Calculated properties

compound  space group  functional  E_form [eV per atom]
Ni2Rh3  C2/m  r²SCAN  0.03